the Bethe-Salpeter equation (on r²SCAN's bands) gives stannous chlorofluoride (#62) a Bethe-Salpeter binding energy Eb of the first singlet exciton of 0.471 eV, a splitting between the lowest singlet and the lowest bright exciton of 0.000 meV, a total oscillator strength of the first bright excitonic transition of 0.63 per nm³, a polarization-maximized oscillator strength of the lowest bright excitonic transition of 1.9 per nm³ and an E(S1) − E(T1) of 688.3 meV.
the Bethe-Salpeter equation (on r²SCAN's bands) gives Li3SbS3 (R3c) a Bethe-Salpeter binding energy Eb of the first singlet exciton of 0.522 eV, a splitting between the lowest singlet and the lowest bright exciton of 141 meV, a total oscillator strength of the first bright excitonic transition of 0.90 per nm³, a polarization-maximized oscillator strength of the lowest bright excitonic transition of 2.7 per nm³ and an E(S1) − E(T1) of 305.3 meV.
the Bethe-Salpeter equation (on r²SCAN's bands) predicts that ordered Mg0.75Zn0.25O (#65) has a Bethe-Salpeter binding energy Eb of the first singlet exciton of 0.423 eV, a splitting between the lowest singlet and the lowest bright exciton of 387 meV and an E(S1) − E(T1) of 130.9 meV.
the Bethe-Salpeter equation (on r²SCAN's bands) predicts that CsNaLiCl3 (Imm2) has a Bethe-Salpeter binding energy Eb of the first singlet exciton of 1.010 eV, a splitting between the lowest singlet and the lowest bright exciton of 0.000 meV, an energy difference ΔE between the first non-dark singlet state and the lowest singlet state of 0.000 meV, a total oscillator strength of the first bright excitonic transition of 2.80 per nm³, a polarization-maximized oscillator strength of the lowest bright excitonic transition of 8.4 per nm³ and an E(S1) − E(T1) of 126.6 meV.
the Bethe-Salpeter equation (on r²SCAN's bands) predicts that B4P4N4Se3 (#143) (gap: HSE06) has a Bethe-Salpeter binding energy Eb of the first singlet exciton of 1.940 eV, an energy difference ΔE between the first non-dark singlet state and the lowest singlet state of 0.000 meV and an E(S1) − E(T1) of 300.7 meV.
the Bethe-Salpeter equation (on r²SCAN's bands) predicts that KCdGeF7 (#5) (gap: G0W0) has a Bethe-Salpeter binding energy Eb of the first singlet exciton of 1.767 eV, a splitting between the lowest singlet and the lowest bright exciton of 0.000 meV, an energy difference ΔE between the first non-dark singlet state and the lowest singlet state of 0.000 meV, a total oscillator strength of the first bright excitonic transition of 0.26 per nm³, a polarization-maximized oscillator strength of the lowest bright excitonic transition of 0.8 per nm³ and an E(S1) − E(T1) of 227.4 meV.
the Bethe-Salpeter equation (on r²SCAN's bands) gives α-LiGaO2 (R-3m) (gap: G0W0) a Bethe-Salpeter binding energy Eb of the first singlet exciton of 0.498 eV, a splitting between the lowest singlet and the lowest bright exciton of 96 meV, an energy difference ΔE between the first non-dark singlet state and the lowest singlet state of 96 meV, a total oscillator strength of the first bright excitonic transition of 1.05 per nm³, a polarization-maximized oscillator strength of the lowest bright excitonic transition of 3.2 per nm³ and an E(S1) − E(T1) of 90.4 meV.
the Bethe-Salpeter equation (on r²SCAN's bands) gives K3PdF5 (Pnma) a Bethe-Salpeter binding energy Eb of the first singlet exciton of 3.944 eV, an energy difference ΔE between the first non-dark singlet state and the lowest singlet state of 2870 meV and an E(S1) − E(T1) of 566.6 meV.